DFT-r2SCAN predicts that Cd2Co3O8 (cadmium cobalt oxide) (C2/m, No. 12) has a density of 6.28 g/cm3, a decomposition energy (negative if stable) of -23 meV/atom and a cohesive energy (E_coh) of 4.19 eV atom⁻¹.